1. CoZnSi [P2₁/m, No. 11]: HISS density of states within about 0.2 eV of the Fermi energy 0.280 states/eV per atom
2. TiMo [Cmm2, No. 35]: DFT (r2SCAN) density of states within about 0.2 eV of the Fermi energy 1.241 states/eV per atom, direction-averaged ωp 4.803 eV, direction-averaged ρλ 8.357 10⁻¹⁶ Ω m²
3. Nb₂CdCl₆ [C2/m, No. 12]: M11-L density of states within about 0.2 eV of the Fermi energy 0.354 states/eV per atom
4. MoFe4 [I4/m]: DFT (LDA) density of states within about 0.2 eV of the Fermi energy 0.808 states/eV per atom, spin polarisation in the vicinity of the Fermi level 4.54 %, largest local spin magnetic moment μ_spin 2.116 μ_B
5. ordered Mo₀.₄W₀.₆N [P6̄m2, No. 187]: SCAN density of states within about 0.2 eV of the Fermi energy 0.556 states/eV per atom
6. HfAuCu₄ [F4̄3m, No. 216], (001) biaxial strain, ε = +2%: hybrid DFT (HSE06) density of states within about 0.2 eV of the Fermi energy 0.393 states/eV per atom, strain energy Es 8.526 meV atom⁻¹, average in-plane stress (tensile positive) 4.756 GPa
7. RbCO3 [R-3c], -2.4% biaxial strain in the (11-20) plane: DFT (r2SCAN) (remark: doubtful: the average over energy may be far from the value at the Fermi level itself, and can even change the other way) density of states within about 0.2 eV of the Fermi energy 1.101 states/eV per atom
8. ScCuZnAl [F-43m]: BEEF-vdW density of states within about 0.2 eV of the Fermi energy 0.292 states/eV per atom, Fermi velocity averaged over the Fermi surface 7.930 10⁵ m/s, direction-averaged ωp 5.667 eV, direction-averaged ρλ 12.06 10⁻¹⁶ Ω m²
9. LaAg₂Al₂ [I4/mmm, No. 139], (110) biaxial strain, ε = +0.75%: DFT (r2SCAN) density of states within about 0.2 eV of the Fermi energy 0.574 states/eV per atom, strain energy Es 0.885 meV atom⁻¹, average in-plane stress (tensile positive) 0.839 GPa
10. Nb₄CuIn [I422, No. 97]: SCAN+rVV10 density of states within about 0.2 eV of the Fermi energy 0.779 states/eV per atom
11. La₃Sb₂Te [P3̄m1, No. 164], fixed Y₃Sb₂Te cell: DFT (r2SCAN) density of states within about 0.2 eV of the Fermi energy 0.310 states/eV per atom, direction-averaged ωp 3.853 eV, intraband plasma energy for polarisation parallel to the basal plane 3.856 eV, free-carrier plasma energy in the c direction 3.847 eV, direction-averaged ρλ 24.70 10⁻¹⁶ Ω m², product of resistivity and electron mean free path in the ab plane 24.70 10⁻¹⁶ Ω m²
12. NbMoIr₂Al₄ [P4̄m2, No. 115]: DFT (r2SCAN) density of states within about 0.2 eV of the Fermi energy 0.502 states/eV per atom
13. Mg₄CuAg₂ [R3̄m, No. 166]: DFT-PBEsol density of states within about 0.2 eV of the Fermi energy 0.312 states/eV per atom, Hill-averaged shear modulus GH 23.27 GPa, aggregate Young's modulus Y (VRH) 61.68 GPa, elastic modulus C11 99.46 GPa, elastic modulus C12 51.35 GPa, elastic modulus C13 35.87 GPa
14. AsTe₃ [P4/mmm, No. 123]: N12 density of states within about 0.2 eV of the Fermi energy 0.528 states/eV per atom, Fermi velocity averaged over the Fermi surface 12.58 10⁵ m/s
15. D022-Mn₃Ga [I4/mmm, No. 139], uniaxial strain ∥ [001]: -2%: WC density of states within about 0.2 eV of the Fermi energy 0.789 states/eV per atom, Fermi velocity averaged over the Fermi surface 2.862 10⁵ m/s, spin polarisation in the vicinity of the Fermi level -53.75 %, largest local spin magnetic moment μ_spin 2.961 μ_B; vs observed: unstrained Mn3Ga (D0_22, I4/mmm): ordered moment 3.29 μB (for Mn, 2b site, total magnitude, tilted 21 deg from c-axis, neutron diffraction)
16. Mn₂AlSi [I4mm, No. 107]: hybrid DFT (HSE06) density of states within about 0.2 eV of the Fermi energy 0.273 states/eV per atom, Fermi velocity averaged over the Fermi surface 3.373 10⁵ m/s, Hill-averaged shear modulus GH 121.5 GPa, aggregate Young's modulus Y (VRH) 300.4 GPa, elastic modulus C11 386.9 GPa, elastic modulus C12 32.41 GPa